With PBEsol, we obtain for hexagonal Ge1 N2 V3 (P63/mmc, No. 194) (on the lattice of Ti3GeN2) a N(E) within ~0.4 eV of EF of 0.918 states/eV per atom, a spin polarization around the Fermi energy of 1.08 % and a max. atomic spin moment ms of 0.267 μB.
Calculations on monoclinic ordered Ta0.5Nb0.5N (Pm, No. 6) (Pm order with 42% unlike pairs) with PBEsol yield a N(E) within ~0.4 eV of EF of 0.132 states/eV per atom and an E − E(Pmm2 order, 25% unlike pairs) of 0.592 meV/atom.
With rVV10, we obtain for tetragonal Np2 Se5 (P42/nmc, No. 137) a N(E) within ~0.4 eV of EF of 1.209 states/eV per atom and a spin polarization around the Fermi energy of 87.79 %.
With LDA, we obtain for tetragonal Pd11 Zr9 (I4/m, No. 87) (at 4 GPa) a N(E) within ~0.4 eV of EF of 0.886 states/eV per atom.
Calculations on Sc4Mn4PbSi3 (I4mm) (spins ferromagnetic) with HSE06 yield a N(E) within ~0.4 eV of EF of 0.320 states/eV per atom, a spin polarization around the Fermi energy of -43.20 % and a max. atomic spin moment ms of 4.163 μB.
Calculations on Fe2Rh3Ge (P-3m1) (on the lattice of Fe2Co3Ge) with r2SCAN yield a N(E) within ~0.4 eV of EF of 0.693 states/eV per atom, a spin polarization around the Fermi energy of -65.47 % and a max. atomic spin moment ms of 3.079 μB.
Calculations on rhombohedral Bi1 Cr1 Se2 (R-3m, No. 166) with r2SCAN yield a N(E) within ~0.4 eV of EF of 0.196 states/eV per atom and a max. atomic spin moment ms of 2.994 μB.
With LDA, we obtain for Cd5Al2 (C2/c) (remark: doubtful) a N(E) within ~0.4 eV of EF of 0.361 states/eV per atom.
Calculations on orthorhombic Ag1 Au1 Pd2 W2 (Imma, No. 74) (at 12 GPa) with LDA yield a N(E) within ~0.4 eV of EF of 0.444 states/eV per atom.
With r2SCAN+rVV10+SOC, we obtain for tetragonal La3 Ni2 S6 (I4/mmm, No. 139) (-1.2% biaxial strain in the (001) plane) a N(E) within ~0.4 eV of EF of 0.450 states/eV per atom, a strain energy Es of 3.668 meV/atom and an average of the two in-plane principal stresses (tension taken as positive) of -2.331 GPa.
Calculations on monoclinic ordered Ta0.5Nb0.5Pd3 (P21/m, No. 11) (at 8 GPa) with mTASK yield a N(E) within ~0.4 eV of EF of 0.466 states/eV per atom.
With vdW-DF3-opt1, we obtain for triclinic Co1 Rh1 W2 (P1, No. 1) (P1 order with 67% unlike pairs) a N(E) within ~0.4 eV of EF of 0.829 states/eV per atom.
With HSEsol, we obtain for monoclinic Co1 In2 Ni3 (Cm, No. 8) a N(E) within ~0.4 eV of EF of 0.290 states/eV per atom, a spin polarization around the Fermi energy of -8.45 % and a max. atomic spin moment ms of 1.887 μB.
Calculations on monoclinic Cu9 Ni3 Pt1 Zn2 (Cm, No. 8) with PBEsol yield a N(E) within ~0.4 eV of EF of 0.532 states/eV per atom.
With optB88-vdW, we obtain for monoclinic Ba2 Ir3 O8 (C2/m, No. 12) (+2.4% biaxial strain in the (001) plane) (remark: doubtful: the average over energy may be far from the value at the Fermi level itself, and can even change the other way) a N(E) within ~0.4 eV of EF of 0.487 states/eV per atom.
Calculations on monoclinic C1 Si5 (P2/m, No. 10) (-2.25% biaxial strain in the (001) plane, other dimensions held) with GFN1-xTB (tight binding) yield a N(E) within ~0.4 eV of EF of 0.174 states/eV per atom, a strain energy Es of 14.95 meV/atom and an average of the two in-plane principal stresses (tension taken as positive) of -6.181 GPa.
Calculations on CrZr2NbN4 (I-4m2) (spins alternating (110) planes) with PBEsol yield a N(E) within ~0.4 eV of EF of 0.516 states/eV per atom, a max. atomic spin moment ms of 2.472 μB and a ΔE vs. ferromagnetic start of 185.4 meV per Cr atom.
With BEEF-vdW, we obtain for orthorhombic Ca1 Pb4 Pd1 (Cmcm, No. 63) a N(E) within ~0.4 eV of EF of 0.499 states/eV per atom.
Calculations on triclinic In7 La4 Li2 Mg1 Pt2 (P1, No. 1) (-1.5% biaxial strain in the (001) plane) with PBEsol yield a N(E) within ~0.4 eV of EF of 0.614 states/eV per atom, a strain energy Es of 3.519 meV/atom and an average of the two in-plane principal stresses (tension taken as positive) of -1.672 GPa.
Calculations on trigonal S5 Ta1 Te3 W3 (P3m1, No. 156) with rev-vdW-DF2 yield a N(E) within ~0.4 eV of EF of 0.238 states/eV per atom.
With SCAN, we obtain for orthorhombic Ag2 Al1 (Immm, No. 71) a N(E) within ~0.4 eV of EF of 0.233 states/eV per atom.
Calculations on hexagonal Fe3 S2 Sn1 (P63/mmc, No. 194) with LDA yield a N(E) within ~0.4 eV of EF of 0.842 states/eV per atom, a spin polarization around the Fermi energy of -25.92 %, a Voigt–Reuss–Hill shear modulus of 22.35 GPa, a Hill-averaged Young's modulus of 59.58 GPa, a c11 of 191.4 GPa and a c12 of 135.3 GPa.
Calculations on monoclinic Al6 Hf1 Sc2 Zr3 (C2, No. 5) with HSE06 yield a N(E) within ~0.4 eV of EF of 0.565 states/eV per atom.
Calculations on monoclinic Rh1 Ru5 (C2/m, No. 12) (+2.4% biaxial strain in the (001) plane, other dimensions held) with r2SCAN yield a N(E) within ~0.4 eV of EF of 0.938 states/eV per atom and an average of the two in-plane principal stresses (tension taken as positive) of 16.22 GPa.
Calculations on rhombohedral Ga (R-3m, No. 166) (-1.5% biaxial strain in the (0001) plane) with LDA yield a N(E) within ~0.4 eV of EF of 0.261 states/eV per atom.
Calculations on Nb4GaC3 (P63/mmc) with WC yield a N(E) within ~0.4 eV of EF of 0.310 states/eV per atom.
Calculations on orthorhombic Nb15 V1 (Cmmm, No. 65) (+4.5% shear strain between [001] and [100]) with r2SCAN yield a N(E) within ~0.4 eV of EF of 1.367 states/eV per atom and a shear stress σs of 0.798 GPa.
With PBEsol, we obtain for ZrSi3 (Pm-3m) a N(E) within ~0.4 eV of EF of 0.501 states/eV per atom, a Voigt–Reuss–Hill shear modulus of 47.48 GPa, a Hill-averaged Young's modulus of 126.2 GPa, a VRH Poisson's ratio of 0.329, a longitudinal wave speed cL in a polycrystal of 6.277 km/s and a polycrystalline transverse sound velocity of 3.168 km/s.
Calculations on orthorhombic Rh1 Sn2 (Cmce, No. 64) (+1% uniaxial strain along [100]) with r2SCAN+SOC (remark: doubtful: the average over energy may be far from the value at the Fermi level itself, and can even change the other way) yield a N(E) within ~0.4 eV of EF of 0.352 states/eV per atom.
Calculations on orthorhombic As2 Hf1 (Pnma, No. 62) with LAK yield a N(E) within ~0.4 eV of EF of 0.117 states/eV per atom.
With PBEsol, we obtain for monoclinic Fe3 Si4 (C2/m, No. 12) (spins alternating (010) planes) a N(E) within ~0.4 eV of EF of 0.878 states/eV per atom, a max. atomic spin moment ms of 0.303 μB and a relative energy vs. the run started from ferromagnetic order of 1.31 meV per Fe atom.
Calculations on tetragonal Ag4 Al6 Ir1 Ni1 (P4mm, No. 99) with PBEsol yield a N(E) within ~0.4 eV of EF of 0.324 states/eV per atom.